Calculated properties

Q: What does HSE06 ΔSCF on r2SCAN+rVV10 geometries give for a surface Hf atom (bonded to 6 O, and to N of the adsorbate; 1.3 Å below the adsorbate-free surface's top heavy atom; one of 2 alike) beside reacted benzotriazole (split into C6H4N3 (on Hf) and H (on O)) on clean m-HfO2(-111) (adsorbate coverage of 0.76 per nm²) (remark: its lab check passed, but had no case like this; its calibration, in a metal, may not carry over; other products may be lower; less sure for a transition metal in a compound)?
A: The BE(Hf 4f7/2) relative to E_vac of the surface prior to adsorption (single-line experimental calibration) is 21.48 eV.